Within TASK on r²SCAN geometries, MgZnO2 (Pmc21) with Mo on 6.25% of the Mg sites (1.3×10²¹ cm⁻³) (ordered alloy, periodic array of neutral dopants, at the undoped r2SCAN lattice, site symmetry 1, no spin-orbit coupling) (remark: not checked against measurements; another form is close in energy, and other methods may prefer it; its carriers are neither clearly free nor bound) is found to have a first moment of the lowest majority-spin Mo d conduction-band level above the VBM of 4.38 eV, a bottom of the lowest-lying majority-spin molybdenum d band in the conduction band above the valence-band edge of 4.26 eV, a top of the lowest majority-spin Mo d level in the conduction band above the valence band edge of 4.46 eV, an occupancy f of the lowest Mo-d level in the CB (majority spin) of 54 % and a localisation on the Mo atom of the lowest majority-spin Mo d band in the conduction band of 60 %.